Simulation summary

[PBE] Cd3HgZn2S6 in P3m1: V/N = 24.2 Å3/atom
[PET-OMat-S (machine-learned potential)] Cr1 O2 Pd1 in C2/m, #12, biaxial ε_∥ = -1%, (001) plane (remark: doubtful): V/N = 11.7 Å3/atom